DFT results

GGA-PBEsol gives AgIr7 (#123) an enthalpy of formation of 0.11 eV atom⁻¹. RPA@r2SCAN gives B2BaO7Sb2 (#155) (remark: doubtful: it includes the strain energy of another functional's geometry) an enthalpy of formation of -2.29 eV atom⁻¹.